Simulation summary

Formula & Case & Functional & Instantaneous E_k of N in the surface-normal direction at 5.28 fs [eV] & Instantaneous E_k of N in the surface-normal direction at 11.43 fs [eV] & Instantaneous E_k of N in the surface-normal direction at 18.12 fs [eV] & Instantaneous E_k of N in the surface-normal direction at 30 fs [eV] & Instantaneous E_k of N in the surface-normal direction at 46.42 fs [eV] & Instantaneous E_k of N in the surface-normal direction at 68.87 fs [eV] \\
\hline
initially bare Mo(100), then modified (added N: 2.5 per nm²) & recoil ejection of N from the surface, kick along the outward normal to the N atom, which has 5 N-Mo bonds to the surface and is outermost, 0.79 nm² cell at 0 K, one trajectory after a recoil of 7.974 eV & r2SCAN molecular dynamics & 6.64 & 4.21 & 2.21 & 0.93 & 0.52 & 0.34 \\